{"compound": "monoclinic C10H12N2", "space_group": "Cc", "method": "r2SCAN+rVV10", "distance to the next valence band [eV]": 0.00}
{"compound": "monoclinic RbNaLiBr3", "space_group": "C2/m", "method": "r2SCAN+rVV10", "distance to the next valence band [eV]": 0.00}